Calculated properties

Rh<sub>2</sub>CdAu<sub>3</sub>Zn<sub>6</sub> (space group I4mm) | vdW-DF-C09 (remark: doubtful: it includes the strain energy of another functional's geometry) | energy of mixing from RhAu2Zn3 and RhCd2Zn3 in the P4/mmm structure -11.52 meV/atom